We ran r2SCAN with HSE06 band edges on a zinc-on-barium antisite defect in ZnBaAsF [P4/nmm] and found that its charge-state transition level (0/−) referenced to the VBM is 0.83 eV, its charge-state transition level (0/−) under the CBM is 0.17 eV, its charge-state transition level (−/2−) referenced to the VBM is 0.93 eV and its charge-state transition level (−/2−) under the CBM is 0.07 eV.

When the indium self-interstitial in 3R-InCuO2 is calculated with hybrid DFT (HSE06) (remark: further charges may be stable), the charge-state transition level (2+/+) referenced to the VBM is 0.33 eV and the charge-state transition level (2+/+) under the CBM is 1.36 eV.